r2SCAN+rVV10 run on low-cristobalite SiO2(101) covered with NH2 at an areal density of 4.9 nm⁻², Br atom (no bond to the surface; accepting 2 H bonds from N) of reacted HBr (split into Br (with no bond to the surface) and H (on N)), surface coverage 0.61 nm⁻² (remark: one of several forms of this termination; the surface is metastable, as it has a lower form; other products may be lower) finished: shortest hydrogen-bond length from H to its acceptor (accepted from N) = 2.01 Å, height above the adsorbate-free surface's top heavy atom = 1.6 Å